DFT results

Task: estimate the HSE06 result for a Mg atom occupying a Sn lattice site in AuInSn (P4<sub>2</sub>/mmc, tetragonal) (1 in 8).
Answer: density of states within about 0.4 eV of the Fermi energy 0.318 states/eV per atom

Q: What does MS1 give for a Pb atom occupying an Al lattice site in La<sub>5</sub>Pd<sub>2</sub>Al (Fmmm, orthorhombic) (1 in 4)?
A: The density of states within about 0.4 eV of the Fermi energy is 1.071 states/eV per atom.

Q: What does HSE06 give for a neutral Hf self-interstitial in HfMoN<sub>2</sub> (P-6m2, hexagonal) (32-atom cell)?
A: The density of states within about 0.4 eV of the Fermi energy is 0.275 states/eV per atom.

Q: What does HSE06 give for Nb3Co (Pm-3n)?
A: The density of states within about 0.4 eV of the Fermi energy is 0.580 states/eV per atom.

Q: What does SCAN+rVV10 give for Pt2Si (P31m)?
A: The density of states within about 0.4 eV of the Fermi energy is 0.205 states/eV per atom.

Task: estimate the r²SCAN+rVV10 result for a Ca atom occupying a Mg lattice site (site 2 of 2) in Mg<sub>2</sub>ZrFeRh<sub>4</sub> (P4/mmm, tetragonal) (1 in 8).
Answer: density of states within about 0.4 eV of the Fermi energy 0.280 states/eV per atom, near-E<sub>F</sub> spin polarization -3.69 %, total magnetization of the cell 17.3 μB and largest local magnetic moment (spin contribution) 3.515 μB

Task: estimate the AM05 result for TaW7 (Pm-3) (remark: doubtful).
Answer: density of states within about 0.4 eV of the Fermi energy 0.498 states/eV per atom

Q: What does MGGAC give for Ce3AlN (Pm-3m)?
A: The density of states within about 0.4 eV of the Fermi energy is 0.834 states/eV per atom, the near-E<sub>F</sub> spin polarization is 41.81 % and the largest local magnetic moment (spin contribution) is 0.932 μB.